With PET-OMat-S (machine-learned potential), we obtain for TiTaN2 (P-3m1) (remark: without LO-TO splitting) a highest Γ-point phonon frequency of 517 cm-1. With MACE-MPA-0 (machine-learned potential), we obtain for rhombohedral ordered In0.5Al0.5P0.5As0.5 (R3m) ([1-100], [0001] shear strain component = +2.25%) (remark: without LO-TO splitting) a highest Γ-point phonon frequency of 364 cm-1. With PBEsol, we obtain for HfTiN2 (P-6m2) (remark: without LO-TO splitting) a highest Γ-point phonon frequency of 687 cm-1. Calculations on 1T-HfSe2 with optB88-vdW (remark: without LO-TO splitting) yield a highest Γ-point phonon frequency of 209 cm-1. Calculations on trigonal WRu2 intermetallic (P-3m1) with LDA (remark: without LO-TO splitting) yield a highest Γ-point phonon frequency of 217 cm-1. With LDA, we obtain for CsCl-type CsAu (+2.4% uniaxial strain parallel to [001]) (remark: without LO-TO splitting) a highest Γ-point phonon frequency of 68 cm-1. Calculations on trigonal ordered Sn0.5Ge0.5Se2 (P-3m1) with LDA (remark: doubtful: it relaxed to a cell whose proportions differ from the given one's by over 8%; without LO-TO splitting) yield a highest Γ-point phonon frequency of 257 cm-1. With PET-OMat-S (machine-learned potential), we obtain for orthorhombic CaMgAsCl (Pmm2) (remark: without LO-TO splitting) a highest Γ-point phonon frequency of 324 cm-1. Calculations on Ag3In (P-3m1) (-2.4% biaxial strain in the (0001) plane) with r²SCAN (remark: without LO-TO splitting) yield a highest Γ-point phonon frequency of 160 cm-1. Calculations on trigonal MgZn5STe5 (P3m1) with PET-MAD-S 1.6 (machine-learned potential) (remark: without LO-TO splitting) yield a highest Γ-point phonon frequency of 316 cm-1. With PBE, we obtain for a 2D sheet of GaSbSTe2 (remark: without LO-TO splitting) a highest Γ-point phonon frequency of 241 cm-1. Calculations on orthorhombic hafnium zirconium nitride HfZr2N3 (Immm) with PET-OMat-S (machine-learned potential) (remark: without LO-TO splitting) yield a highest Γ-point phonon frequency of 486 cm-1.